LAK on r2SCAN geometries predicts that an O atom (bonded to 2 In and 1 Zn; 3.75 Å from the defect) at interstitial H (charge -1; as a hydroxyl; nearest metals In at 2.5 Å, Ga at 2.5 Å, Ga at 2.6 Å, Zn at 2.6 Å and In at 3.1 Å) in amorphous InGaZnO4 of low density (5.53 g/cm³) (remark: such values missed their lab check; a learned potential made the glass; metals trap two of the electrons, and in HSE06 such forms are almost never as stable as charge +1; includes a lasting rearrangement of the glass) has a NQCC C_Q for ¹⁷O of 4.74 MHz.